r²SCAN run on Si-for-Hf substitution in amorphous Hf41Si11N48, site average (remark: not checked against measurements; a learned potential made the glass; some hops don't start from their lowest state; only 2 sites gave a value; sites were chosen for an easy hop of the host's atom) finished: defect-pair binding energy with a neighbouring V_Hf (positive: attractive, negative: repulsive) = -0.01 eV, vacancy-mechanism activation energy referenced to Hf self-diffusion, ΔEm − Eb with Eb positive for attraction = -0.87 eV